Calculated properties

the gas-phase dissociative electron attachment e⁻ + Rh(chd) → Rh⁻ + chd, chd: 1,3-cyclohexadiene; ωB97M-V//ωB97X-D3(BJ) (remark: not checked against measurements; an atom's spin-orbit lowering may be too small); minimum energy thermochemically required for the reaction at 0 K 0.99 eV
gas-phase dissociative ionization e⁻ + Et2O → CH3CH2OCH2CH2 + H⁺ + 2 e⁻, parent molecule: diethyl ether; B2GP-PLYP-D3(BJ)//ωB97X-D3(BJ) (remark: this method's mean absolute error is over its lab check's limit); minimum energy thermochemically required for the reaction at 0 K 17.82 eV